formula, symmetry, system, functional, remark, result
Na4Cu6O5, P31c, temperature: 300, Boltzmann equation in the hybrid HSE06, -, "orientationally averaged κ_ph at T = 300 K from the BTE with HSE06 force constants 0.94 W m-1 K-1; lattice thermal conductivity along the least conductive direction at 300 K (BTE, HSE06) 0.91 W m-1 K-1; κ_L,max/κ_L,min at 300 K (HSE06, BTE) 1.10; average frequency-normalised phonon broadening at 300 K at the HSE06 level 6.8 %; HSE06 coherence fraction κ_C/(κ_P + κ_C) at 300 K 38 %"
Mg2NbO2F3, P2/m, -, hybrid DFT (HSE06), -, calculated minimum direct energy gap 2.21 eV
Rh2B, P42/mnm, (100) surface, DFT (r2SCAN), perhaps lowered by a distortion, surface energy 1.84 J m-2
KIn3Se4, I422, -, r2SCAN+rVV10, -, calculated band-gap energy 1.73 eV